## WTe2 (Pa-3)
rVV10 results
D_calc: 9.398 g/cm^3
average nearest-neighbor distance ⟨dNN⟩: 2.783 Å
a-axis length: 6.770 Å
shortest W nearest-neighbor distance: 2.783 Å
expt.: WTe2 (Pmn21): density = 9.43 g/cm³